Calculated properties

* clean Ru(0001) surface, reaction CCTBA → C12H9Co2O6* + H* (by C-H scission; CCTBA = dicobalt hexacarbonyl tert-butylacetylene) at a full inhibitor layer of (dimethylamino)trimethylsilane (bound by SiMe3(NMe2) → SiC5H14N* + ½ H2; 1.9 per nm²), less one molecule per cell,, 1.57 nm² cell: r2SCAN+rVV10 (remark: an unconfirmed saddle) reacting C–H bond distance at the saddle point 1.59 Å, reacting H–Ru bond distance at the saddle point 1.64 Å, reacting C–Ru bond distance at the saddle point 2.04 Å